crystal & space group & case & theory & remark & result \\
\hline
cubic scandium oxide & Ia$\bar{3}$ & O-site N adjacent to Sc-site Zr & HSE06 hybrid DFT & N_O–Zr_Sc(+5) has rearranged away from the named sites; N_O–Zr_Sc(+5) may not be converged & metastable trap level E$_t$ − E$_v$ (5+/4+) 1.30 eV; metastable trap depth E$_c$ − E$_t$ (5+/4+) 4.40 eV \\
tetragonal LiCa$_2$C$_3$H & P4/mbm & (100) slab, Ca termination above C, from the bulk band edges & r2SCAN meta-GGA & - & E$_{vac}$ − E$_{CBM}$ 0.3 eV \\